1. amorphous SiO2 with 4.1 OH per nm², reaction O-H* + Ru(cymene)(chd) → O-Ru(chd)(cymene·H)* (Ru(cymene)(chd) = (1,3-cyclohexadiene)(p-cymene)ruthenium) at a full inhibitor layer of acetic acid (bound by AcOH + OH* → C2H3O2* + H2O; 3.4 per nm²), less one molecule per cell,, 1.45 nm² cell, gas at 10 Pa: transition-state theory on ωB97M-V//r²SCAN+rVV10 (remark: not checked against measurements; an unconfirmed saddle; one patch of a glass that a learned potential made; the product can fall back, so it assumes a further step that takes 1 s; the slab has a lower form; with estimated vibrations) log10 of the net rate per site in s⁻¹ at 150 °C, for this reaction in the absence of competing ones -19.0, log10 of the net rate per site in s⁻¹ at 250 °C, for this reaction in the absence of competing ones -18.4, log10 of the net rate per site in s⁻¹ at 350 °C, for this reaction in the absence of competing ones -18.1